[r2SCAN+rVV10] TiSnSe4 [P21/m], sheet, 1 layer (remark: doubtful: it includes the strain energy of another functional's geometry): formation energy = -0.77 eV per atom
[RPBE] trigonal C8 Nb1 Si7 [P3m1], gallium replacing silicon (site 6 of 7), 4.76% Ga-doped: density of states within about 0.4 eV of the Fermi level = 0.124 states/eV per atom
[PBEsol] tetragonal Ge2 La1 Ni2(100) slab [I4/mmm], 6.2 Å thin film: density of states within about 0.2 eV of the Fermi level = 0.615 states/eV per atom
[r²SCAN] tetragonal C1 Nb1 W1 [P4/nmm]: density of states within about 0.4 eV of the Fermi level = 0.482 states/eV per atom
[PBEsol] orthorhombic B1 Co1 Fe1 [Fmmm] (remark: doubtful): density of states within about 0.2 eV of the Fermi level = 0.828 states/eV per atom
[rVV10] tetragonal Ge1 O2 Sn1 [P4/nmm], neutral copper interstitial, 32-site supercell: largest shift of a host atom = 0.321 Å
[PBEsol] monoclinic Al2 Mo3 W1 [P2/m]: density of states within about 0.4 eV of the Fermi level = 0.647 states/eV per atom
[PBEsol] hexagonal C2 Si1 W1 [P6_3mc], neutral silicon-on-carbon antisite defect (3-fold site), 32-site supercell: density of states within about 0.4 eV of the Fermi level = 0.408 states/eV per atom
[HSE06@PBE] Bi2Te3, sheet: ionization potential = 5.58 eV
[PBE] SnSi2O6 [C2]: lattice constant a = 9.352 Å, lattice constant b = 4.962 Å, lattice constant c = 5.763 Å, density = 3.364 g/cm³, mean distance to the nearest neighbour = 1.676 Å, mean distance from Sn to its 4 nearest neighbours = 1.947 Å
[PBEsol] tetragonal Cs1 Mn2 P2 [I4/mmm]: net magnetic moment = 0.71 μB per atom
[HSE06] monoclinic Na9 P1 Sb2 [C2/m], tellurium replacing antimony, substitution level 1/4 (remark: doubtful): net spin moment of the cell = 0.000 μB, largest spin moment on one atom = 0.000 μB
[MACE-MPA-0 (machine-learned potential)] orthorhombic Bi2 Cd1 O6 [Pmn2_1]: shear modulus (Hill average) = 45.61 GPa, Young's modulus (Hill average) = 116.6 GPa, highest zone-centre vibration of the computed cell = 659.6 cm⁻¹, Poisson's ratio (Hill average) = 0.278, longitudinal speed of sound in a polycrystal = 4.378 km/s, transverse speed of sound in a polycrystal = 2.429 km/s
[PBE+D3(BJ)] hexagonal Bi1 In7 [P-6m2], neutral indium vacancy (site 1 of 3), 24-site supercell: density of states within about 0.4 eV of the Fermi level = 0.526 states/eV per atom
[r²SCAN] trigonal C2 Pt1 Rb2(11-20) slab [P-3m1], 8.2 Å thin film: surface energy = 0.40 J/m²
[rev-vdW-DF2] rhombohedral Br6 Cr1 Fe1 [R3], sheet, 2 layers thick (remark: not the ground state): largest spin moment on one atom = 3.740 μB